Simulation summary

Calculations on a (100)-oriented surface of orthorhombic H2MnOCl2 [Pnma, #62] (4.4 Å film) with PBEsol+SOC (remark: doubtful: it includes the strain energy of another functional's geometry) yield an E_surf of 0.2 J/m2.
Calculations on a (100)-oriented surface of monoclinic Ru2O5 [C2/m, #12] (7.7 Å film) with r²SCAN+SOC yield an E_surf of 0.8 J/m2.
Calculations on a (10-10)-oriented surface of rhombohedral BaIrGa2 [R-3m, #166] (12.3 Å film) with PBEsol yield an E_surf of 1.2 J/m2.
With PBEsol, we obtain for the (010) surface of Cs2Cd2SnTe4 [C2/m] (4.6 Å film) an E_surf of 0.3 J/m2.
With PBEsol, we obtain for the (010) surface of Ba5RhAu2 [Pbam] (13.4 Å film) (remark: doubtful: the cells may differ in a second way, such as a distortion that only some of them made, so their differences needn't come from the stated change) an E_surf of 0.3 J/m2.
With HSEsol, we obtain for the (100) surface of TiTaCu [P4/nmm] (6.4 Å film) (remark: doubtful: it includes the strain energy of another functional's geometry) an E_surf of 2.5 J/m2.
With PBEsol, we obtain for a (111)-oriented surface of cubic K2GeF6 [Fm-3m, #225] (14.2 Å film) an E_surf of 0.1 J/m2.
Calculations on the (001) surface of ferberite (FeWO4) [P2/c] (4.9 Å film) with BEEF-vdW (remark: doubtful: it includes the strain energy of another functional's geometry) yield an E_surf of 0.7 J/m2.
Calculations on a (010)-oriented surface of orthorhombic Y3Si [Pnma, #62] (9.0 Å film) with HSE12s (remark: doubtful: it includes the strain energy of another functional's geometry) yield an E_surf of 1.1 J/m2.
Calculations on the (100) surface of CaScTaIr2 [I-4m2] (8.7 Å film) with MS-B86bl (remark: doubtful: it includes the strain energy of another functional's geometry) yield an E_surf of 1.5 J/m2.
With HSE06, we obtain for a (10-10)-oriented surface of rhombohedral MgPdF6 [R-3, #148] (5.8 Å film) (remark: doubtful: it includes the strain energy of another functional's geometry) an E_surf of 1.2 J/m2.
With WC, we obtain for a (110)-oriented surface of monoclinic Tl2TeCl2Br4 [C2/m, #12] (11.9 Å film) (remark: doubtful: it includes the strain energy of another functional's geometry) an E_surf of 0.0 J/m2.